First-principles data

When BeThGe in P6$_3$/mmc is calculated with r2SCAN+rVV10, the magnetic moment is 0.0 μB/atom.
We ran PBEsol on Li$_2$SO$_4$ in I$\bar{4}$2m and found that its largest longitudinal piezoelectric stress coefficient is 0.22 C/m², its largest longitudinal piezoelectric strain coefficient is 4.6 pC/N, its largest longitudinal piezoelectric voltage coefficient is 108.2 mV m/N, its largest piezoelectric shear coefficient is 10.6 pC/N, its hydrostatic piezoelectric coefficient is 0.0 pC/N and its largest coupling of a longitudinal thickness vibration is 1.5 %.
When CdNaSb in Pnma is calculated with optB86b-vdW, the formation energy is -0.3 eV/atom.
We ran PBEsol on BeCoNaH$_6$ in P3m1 and found that its magnetic moment is 0.0 μB/atom.